Simulation summary

Compound, Space group, Case, Functional, Remark, Result
Ba6ScPbO2, Fm-3m, -, r2SCAN meta-GGA, -, shear modulus (Hill average) 16.83 GPa; Young's modulus (Hill average) 42.94 GPa; energy of mixing from Ba3ScO and Ba3PbO in the Pm-3m structure 50.76 meV/atom; Poisson's ratio (Hill average) 0.276; longitudinal speed of sound in a polycrystal 3.158 km/s; transverse speed of sound in a polycrystal 1.757 km/s
Cs4HF3, Pm-3m, "neutral missing Cs atom (next to 6 F), 32-atom cell", DFT (PBEsol), "doubtful: the moment doesn't fit the electron count, so bands are partly filled on this k-mesh", net spin moment of the cell 0.556 μB; largest spin moment on one atom 0.121 μB